Simulation summary

compound & space group & method & calculated mismatch between the optical gap and 3.9 eV [eV] \\
\hline
Rb$_{2}$SiS$_{3}$ & C2/m & derived from G0W0 with the Bethe-Salpeter equation (from r2SCAN) & 0.08 \\
NbO(PO$_{4}$) & C2 & derived from G0W0 with the Bethe-Salpeter equation (from r2SCAN) & 0.41 \\
Ba(NH2)2 & I4mm & derived from G0W0 with the Bethe-Salpeter equation (from r2SCAN) & 0.10 \\
K$_{4}$CdZnS$_{4}$ & I222 & derived from G0W0 with the Bethe-Salpeter equation (from r2SCAN) & 0.01 \\
BaBe$_{2}$N$_{2}$ & I4/mcm & derived from G0W0 with the Bethe-Salpeter equation (from r2SCAN) & 1.47 \\
NaBaH$_{3}$ & I4/mcm & derived from G0W0 with the Bethe-Salpeter equation (from r2SCAN) & 0.14 \\
Rb$_{2}$Ac$_{2}$SeS$_{3}$ & Pm & derived from G0W0 with the Bethe-Salpeter equation (from r2SCAN) & 0.00 \\